First-principles data

- Mn2 S6 Ti1 (C2/m), 2D sheet, thickness 1 layer: HSE06 largest atomic spin magnetic moment 3.354 Bohr magnetons
- Rb2NaMnH6 (P-3m1), neutral Rb vacancy, 60-atom cell: r²SCAN (remark: doubtful: differences from other cells or methods may come from unequal k-meshes, smearings or other settings) largest atomic spin magnetic moment 1.956 Bohr magnetons